DFT results

formula; symmetry; case; functional; remark; result; expt.
MgZnTl₂F₆; Fm3̄m; -; mBJ; -; reciprocal of the direction-averaged inverse hole effective mass 1.944 mₑ; -
VPd3; Pm-3m; +2.25% uniaxial strain along [111]; HSE06 hybrid DFT; not the ground state; "density of states N(E) averaged over approximately E_F ± 0.2 eV 0.707 states/eV per atom; DOS spin polarization near E_F 35.15 %; highest spin moment of any atom 2.213 μ_B"; -
zirconium monocarbide (ZrC); P6/mmm; -; r2SCAN meta-GGA; -; E_f -0.25 eV/atom; ZrC (Fm-3m): formation enthalpy = -48.5 kcal/mol (298 K)
CaAl2ZrO6; R3; -; DFT (PBEsol); doubtful; average electron effective mass 2.04 mₑ; -
In₂Te; P3̄m1; -; r2SCAN meta-GGA; doubtful; mean Fermi velocity ⟨v_F⟩ 7.426 10⁵ m/s; -
Zn₃Pt₆CoNi₂; C2/m; same cell size and shape as Mg₃Pt₆CoNi₂; GAM; doubtful: it relaxed to a cell whose proportions differ from the given one's by over 8%; magnetization M 0.38 μB per atom; -
RaSnCl3F3; P1; -; rev-vdW-DF2; doubtful: it includes the strain energy of another functional's geometry; E_mix (ref. RaSnF₆ and RaSnCl₆, both R3̄) 36.75 meV per atom; -
Ca2Al4Se3S5; P1; -; DFT-LDA; doubtful: it includes the strain energy of another functional's geometry; E_f -1.40 eV/atom; -
Na₂RhO₂F; P3̄m1; -; r2SCAN+D3(BJ); -; static dielectric constant 7.4; -
α-Sr2VO4; I4/mmm; +2% biaxial strain in the (001) plane; DFT-LDA; -; magnetization M 0.10 μB per atom; -
Ge₆SiC; P3m1; (0001) in-plane biaxial strain of +1.5%; HISS; -; "density of states N(E) averaged over approximately E_F ± 0.2 eV 0.047 states/eV per atom; strain energy 5.902 meV per atom; average in-plane stress (σ_xx + σ_yy)/2 (tensile > 0) 3.161 GPa"; -
ZrHfZn; I4mm; -; DFT-LDA; -; E_f -0.18 eV/atom; -